Calculated properties

Ti5Si3 (P63/mcm), Cu substituting for Ti (15-fold site), 1 in 20 by PBEsol -> unit-cell edge length a 7.383 Å, c-axis lattice parameter 5.084 Å, average bond length at the dopant site (15 nearest neighbors) 2.965 Å, relative change in volume per atom -0.594 %
ScHfN2 (P4/mmm, #123), tin on the hafnium site (SnHf), 1 in 8 by r2SCAN -> unit-cell edge length a 3.195 Å, c-axis lattice parameter 4.491 Å, average bond length at the dopant site (6 nearest neighbors) 2.234 Å, relative change in volume per atom 0.390 %
PtRh2S4 (I41/amd) by r2SCAN -> unit-cell edge length a 6.977 Å, c-axis lattice parameter 9.865 Å
Mg2CdHgTe4 (I-4, #82), phosphorus on the tellurium site (PTe), 1 in 16 by r2SCAN -> unit-cell edge length a 6.477 Å, c-axis lattice parameter 12.93 Å, average bond length at the dopant site (4 nearest neighbors) 2.501 Å, relative change in volume per atom -2.026 %
RuIr2Si2 (P-3m1, #164) by r2SCAN -> unit-cell edge length a 3.974 Å, c-axis lattice parameter 5.113 Å, ρ_calc 12.86 g cm⁻³, ⟨d_NN⟩ 2.412 Å, closest atom–atom distance 2.388 Å
MgHg2Zn2Te5 (R3m, #160) by r2SCAN -> unit-cell edge length a 4.496 Å, c-axis lattice parameter 55.36 Å
Sc2AlN (P63/mmc, #194), carbon on the nitrogen site (CN), 25% C by r2SCAN -> unit-cell edge length a 3.227 Å, c-axis lattice parameter 14.62 Å, average bond length at the dopant site (6 nearest neighbors) 2.243 Å, relative change in volume per atom 2.200 %
beta-MgMoO4 (C2/m), Si substituting for Mg (site 2 of 2), 1 in 4 by r2SCAN -> unit-cell edge length a 9.901 Å, b-axis length 9.167 Å, c-axis lattice parameter 6.999 Å, average bond length at the dopant site (6 nearest neighbors) 1.809 Å, relative change in volume per atom -6.650 %